- NiSi in Pnma, randomly placed B atoms on Si sites, 12.0 per 100 lattice sites, or 24% of the Si sites: DFT (PBEsol) (remark: a cell changed shape, which a film might not allow) r.m.s. atomic displacement √⟨u²⟩ relative to the lattice sites 0.16 Å, largest principal strain against the perfect crystal at equal volume (in any cell, uncertain by up to 2 points) 5.9 %
- VSi$_{2}$ in P6$_{2}$22, V lattice sites left vacant at random, 12.2 per 100 lattice sites, or 37% of the V sites: DFT (PBEsol) r.m.s. atomic displacement √⟨u²⟩ relative to the lattice sites 0.18 Å, largest principal strain against the perfect crystal at equal volume (in any cell, uncertain by up to 2 points) 1.2 %
- ZrN in Fm$\bar{3}$m, randomly distributed Cl_N substitutional defects, 12.0 per 100 lattice sites, or 24% of the N sites: DFT (PBEsol) r.m.s. atomic displacement √⟨u²⟩ relative to the lattice sites 0.24 Å, largest principal strain against the perfect crystal at equal volume (in any cell, uncertain by up to 2 points) 1.3 %
- WSi2 in I4/mmm, randomly placed Si vacancies, 5.8 per 100 lattice sites, or 9% of the Si sites: DFT (PBEsol) r.m.s. atomic displacement √⟨u²⟩ relative to the lattice sites 0.08 Å, largest principal strain against the perfect crystal at equal volume (in any cell, uncertain by up to 2 points) 1.8 %